Simulation summary

- a-SiO2 with an OH site density of 4.1 sites/nm², tricarbonyl(trimethylenemethane)ruthenium adsorbed on a full inhibitor layer of methanesulfonic acid (bound by MeSO3H + OH* → CH3SO3* + H2O; 3.4 per nm²), less one molecule per cell,, 1.45 nm² surface unit cell: optB88-vdW//r2SCAN+rVV10 (remark: not checked against measurements; one patch of a glass that a learned potential made; the slab has a lower form) energy of molecular adsorption, with negative values meaning bound -1.06 eV